Computed values

InGaZnO4 (P2/m), interstitial Ga, Ga and Zn ordered in rows, charge +1, on the In site with 6 O at 2.15 to 2.21 Å, atom: In with 4 O at 2.10 to 2.17 Å, 3 Ga at 2.39 to 2.96 Å and 1 Zn at 2.94 Å, part of the defect; r²SCAN ΔSCF (remark: such values missed their lab check, which had only other elements; metastable, as the same atoms form a lower defect); In 3d BE shift referenced to the mean over In sites in the pristine host: -0.19 eV; initial-state component of the In 3d XPS chemical shift, referenced to the mean of all indium sites in the defect-free crystal: 0.52 eV; final-state term of the In 3d CLS (referenced to the mean of all In sites in the defect-free bulk): -0.71 eV